Calculated properties

We ran HSE06-D3(BJ)//r²SCAN+rVV10 on the reaction O-Ti(C5Me5)(OMe)2* + H2O → O-Ti(C5Me5)(OH)(OMe)* + MeOH (co-reactant's ligand exchange; following O-H* + Ti(C5Me5)(OMe)3 → O-Ti(C5Me5)(OMe)2* + MeOH; the grafted Ti is bonded to one O of the surface) on SiO2(101) (α-cristobalite, 4.9 single silanols/nm²) (slab area 1.63 nm² per cell) (remark: r2SCAN+rVV10 missed its lab check on barriers) and found that its reaction barrier with respect to the adsorbed initial state is 0.87 eV, its barrier height measured from the separated reactants is 0.15 eV, its activation barrier for the reverse reaction, starting from the adsorbed products is 0.06 eV and its effective activation barrier E_eff (maximum height of any state above any preceding state, desorption included) is 0.87 eV.